Calculated properties

1. bare Cu(111), reaction Si2H6 → SiH3* + SiH3* (dissociative adsorption), 0.88 nm² cell: transition-state theory on r2SCAN+rVV10 (remark: this method missed its lab check on barriers; the saddle may be that of another motion) log10 of the rate coefficient in s⁻¹ for crossing the barrier out of the adsorbed state at 100 °C 11.9
2. BN in F-43m, Be on B's site next to S on N's site, charge 0, atom: S with 3 B at 1.77 Å and 1 Be at 1.85 Å, part of the defect: PBEsol ΔSCF on r2SCAN geometries (remark: such values missed their lab check, which had only other elements) S 2p binding energy minus that of sulfur substituting for nitrogen in charge state +1 -1.43 eV
3. rhombohedral lanthanum aluminate in #167, Al-site Mn, overall spin moment 3 μB when the defect charge is +1, 4 μB when it is 0: HSE06 + one-dimensional multiphonon theory (remark: from an extrapolated curve; other routes probably dominate; such values missed their lab check badly, and real capture can be far faster) σn(T = 300 K) for direct multiphonon capture of an electron at a defect of charge +1 1.6e-20 cm², σn(T = 150 K) for direct multiphonon capture of an electron at a defect of charge +1 3.2e-21 cm², σn(T = 450 K) for direct multiphonon capture of an electron at a defect of charge +1 7.6e-20 cm², nonradiative electron capture coefficient at 300 K, direct multiphonon emission, for a center initially in charge state +1 2.5e-13 cm³/s, activation energy of the electron capture cross-section near 300 K, charge state +1 0.09 eV
4. reaction Al(CH3CH(CH2)CH3)I* → AlI* + CH3CH(CH2)CH3* on Al/Cu-terminated η2-CuAl(001) (axes b < c < a): r2SCAN+rVV10//rev-vdW-DF2 (remark: the same calculation in rev-vdW-DF2 missed its lab check) intrinsic activation energy of the surface step, from the adsorbed reactant 0.65 eV
5. interstitial N2 molecule in 3:2:1 amorphous In-Ga-Zn oxide (ratio In:Ga:Zn), adjacent to a void, where the charge 0 state is an N2 molecule with no metal bound to either N, Fermi energy at the conduction band edge, relative to gaseous N2: DD-PBE0 (remark: a learned potential made the glass; not checked against measurements; without dispersion; one site in one model; includes a lasting rearrangement of the glass) formation energy in charge state 0 1.61 eV
6. ZrC in Fm-3m, Ni migration by the vacancy mechanism, on C's site, paired with a vacancy of C: RPBE on r2SCAN geometries (remark: not checked against measurements) vacancy–solute binding energy, positive for attraction 0.16 eV
7. the gas-phase ligand exchange WO(CH3)F3 + Al(CH3)3 → WO(CH3)2F2 + Al(CH3)2F: ωB97M-V//ωB97X-D3(BJ) (remark: not checked against measurements) ΔH_rxn at 298 K -53.9 kJ mol⁻¹, reaction Gibbs free energy (T = 100 °C, p = 1 bar) -54.8 kJ mol⁻¹, reaction Gibbs free energy (T = 200 °C, p = 1 bar) -55.3 kJ mol⁻¹, reaction Gibbs free energy (T = 300 °C, p = 1 bar) -55.9 kJ mol⁻¹, reaction Gibbs free energy (T = 400 °C, p = 1 bar) -56.5 kJ mol⁻¹
8. ordered Hf0.5Zr0.5O2 in #7, Hf-site Sc paired with Hf-site Sr, polar orthorhombic phase, Hf and Zr in alternate (001) planes, charge 0, spin 1/2, about C1 symmetry, nucleus: Zr with 7 O at 2.02 to 2.32 Å, 2.12 Å from the atom with the most spin: HSE06 hybrid DFT (remark: a lower, rearranged state exists; the isotropic part lacks core polarization) b(⁹¹Zr) (axial hf coupling, A∥ = a + 2b) 0.89 MHz